Computed values

Rh(hfac)(CO)2 adsorbed on Rh(211) precovered with 4.5 Si per nm² (1.78 nm² cell, hfac: hexafluoroacetylacetonate) was studied in rev-vdW-DF2, where its smallest bond length between Rh of the adsorbate and Si of the surface equals 2.30 Å, its minimum Rh(ads)-Rh(surf) bond distance equals 2.77 Å, its smallest bond length between C of the adsorbate and Rh of the surface equals 1.96 Å, its smallest bond length between O of the adsorbate and Rh of the surface equals 2.28 Å, its smallest bond length between C of the adsorbate and Si of the surface equals 2.01 Å and its smallest bond length between O of the adsorbate and Si of the surface equals 1.70 Å.